{"compound": "Na2Li2HfO4", "space_group": "#12", "system": "(001) slab, 18.4 Å film", "method": "vdW-DF2", "remark": "doubtful: it includes the strain energy of another functional's geometry", "surface energy σ [J m-2]": 0.6}
{"compound": "MgCoAs", "space_group": "#62", "system": "(110) slab, 10.1 Å film", "method": "r²SCAN", "remark": "doubtful", "mean nearest-neighbour distance [Å]": 2.424, "separation of the film's two opposite outermost atomic planes [Å]": 9.993, "shortest interatomic distance d_min [Å]": 2.223}
{"compound": "Ta10CuPd", "space_group": "#2", "method": "PET-OMat-S (machine-learned potential)", "shear modulus (VRH average) [GPa]": 58.58, "Hill Young's modulus E_H [GPa]": 159.4, "highest Γ-point phonon frequency of the simulation cell [cm^-1]": 176.6, "ΔH_mix relative to Ta5Cu (C2/m) and Ta5Pd (C2/m) [meV per atom]": 1.871, "Voigt-Reuss-Hill Poisson ratio ν_VRH": 0.361, "longitudinal sound velocity v_l (polycrystalline) [km/s]": 4.158}
{"compound": "YHf4Ru5", "space_group": "#123", "method": "PET-MAD-S 1.6 (machine-learned potential)", "atomic volume [Å3/atom]": 18}
{"compound": "IrPt2Ni3Al6", "space_group": "P4mm", "system": "neutral Ni vacancy (next to 8 Al), 48-atom cell", "method": "TM", "electronic DOS in a window of about ±0.4 eV centered on the Fermi energy [states/eV per atom]": 0.373}
{"compound": "Mg8SiSn3", "system": "(111) film, about 12 Å thick, with Hg for the outermost Mg", "method": "DFT-LDA", "work function φ [eV]": 4.5}
{"compound": "Cr3Si-type trimolybdenum silicide", "system": "point defect Re_Si, 1 in 8", "method": "DFT-LDA", "electronic DOS in a window of about ±0.4 eV centered on the Fermi energy [states/eV per atom]": 0.608}
{"compound": "ZrTaC2", "space_group": "#156", "system": "neutral point defect V_Zr (site 2 of 3), 36-atom cell, from the pure elements", "method": "GGA-PBEsol", "E_form [eV]": 7.9}
{"compound": "V2Ga", "space_group": "#69", "method": "GGA-PBEsol", "theoretical energy gap [eV]": 0.0}
{"compound": "In7GaAs8", "space_group": "#3", "system": "point defect Ge_As (site 4 of 4), 1 in 16", "method": "GGA-PBEsol", "substitution energy E_sub [eV]": 1.0}
{"compound": "LSO", "space_group": "#14", "system": "point defect Li_Si, 1 in 4", "method": "HSE", "substitution energy E_sub [eV]": 9.9}
{"compound": "MgZnO2", "space_group": "#113", "system": "neutral point defect V_Zn (site 1 of 2), 32-atom cell", "method": "r²SCAN", "remark": "doubtful", "net spin magnetisation per cell [μB]": 0.000}